DFT results

transition-state theory on rev-vdW-DF2//r²SCAN+rVV10 (no better than guessing on published processes) gives the initial uptake of tricarbonyl(2,3-dimethylbutadiene)ruthenium after the inhibitor trimethoxy(propyl)silane (100 Pa; a layer with a one-molecule gap in each cell wherever it stays) on bare Ru(0001) vs. methylated a-SiO2 as a SiOCH model (2.8 nm⁻² Si-CH3, 1.4 nm⁻² OH) (precursor pressure of 10 Pa) (remark: this method missed its lab check on sticking probabilities; first steps on ideal surfaces, not a film's selectivity; one patch of a glass that a learned potential made; the limits are for a further step that takes 1 s or no time; the slab may have a lower form; this approach missed its lab check on selectivity; uptake on Ru(0001) is rough; uptake on SiOCH may be too low) a lower limit of log10 of the uptake rate on Ru(0001) over that on SiOCH (250 °C) of 12.6, a lower limit of log10 of the uptake rate on Ru(0001) over that on SiOCH (350 °C) of 11.6, a upper limit of log10 of the uptake rate on Ru(0001) over that on SiOCH (250 °C) of 15.0 and a upper limit of log10 of the uptake rate on Ru(0001) over that on SiOCH (350 °C) of 14.0.